orthorhombic lead(IV) oxide (PbO2) (space group Pnma); SevenNet-l3i5 (machine-learned potential); ΔE relative to Pnnm: 57.96 meV per atom
tetragonal calcium dichloride; DFT-PBEsol; ΔE relative to Pnnm: 0.730 meV per atom